compound  symmetry  case  theory  remark  result
TiZnIn2  P4/mmm  -  HISS  -  density of states within about 0.2 eV of the Fermi level 0.253 states/eV per atom; mean Fermi velocity 7.683 10⁵ m/s
hcp Mn  P63/mmc  -  LDA  -  density of states within about 0.2 eV of the Fermi level 1.306 states/eV per atom; mean Fermi velocity 3.349 10⁵ m/s
Pd₂LaSi  R-3m  -  MS2  -  density of states within about 0.2 eV of the Fermi level 0.509 states/eV per atom; mean Fermi velocity 5.806 10⁵ m/s
AgPtMg₂  Cmmm  -  r2SCAN+SOC  doubtful  density of states within about 0.2 eV of the Fermi level 0.290 states/eV per atom; mean Fermi velocity 9.435 10⁵ m/s
ZnAgAu₂  P4/mmm  under an applied pressure of 4 GPa  MS-B86bl  -  density of states within about 0.2 eV of the Fermi level 0.265 states/eV per atom; mean Fermi velocity 11.97 10⁵ m/s
MoMgZn2  P4/mmm  on the lattice of MoAgZn2  HSE06  -  density of states within about 0.2 eV of the Fermi level 0.413 states/eV per atom; mean Fermi velocity 5.866 10⁵ m/s
Ga₃Fe₄  I4/mmm  -  r2SCAN  -  density of states within about 0.2 eV of the Fermi level 0.491 states/eV per atom; spin polarisation near the Fermi level -38.78 %; largest spin moment on one atom 2.720 μB
AuPt₂  P-3m1  -  LDA  -  density of states within about 0.2 eV of the Fermi level 1.154 states/eV per atom; mean Fermi velocity 4.238 10⁵ m/s